## ZnSnO₂ (#29)
HSE06 hybrid DFT results
calculated bandgap energy: 3.2 eV

## double perovskite LiSm₂IrO₆
HSE06 hybrid DFT results
remark: 4f levels left out
calculated bandgap energy: 1.5 eV

## LiZnTiVN4 (Pc)
r2SCAN meta-GGA results
calculated bandgap energy: 2.0 eV

## BiGeSbO₅ (#9)
HSE06 hybrid DFT results
calculated bandgap energy: 3.8 eV